{"compound": "orthorhombic K2CrO4", "space_group": "Pnma, #62", "method": "r2SCAN meta-GGA", "effective mass of electrons [m_0]": 9.40}
{"compound": "perovskite GdScO3", "method": "r2SCAN meta-GGA", "effective mass of electrons [m_0]": 5.40}